First-principles data

[TPSS] beta-Si₃N₄, relaxed from P63/m (remark: doubtful: it includes the strain energy of another functional's geometry): structural energy difference relative to the P31c form = -0.20 meV/atom
[PBE+D3] phenacite-type Ge₃N₄ (remark: doubtful: it includes the strain energy of another functional's geometry): structural energy difference relative to the P31c form = -2.53 meV/atom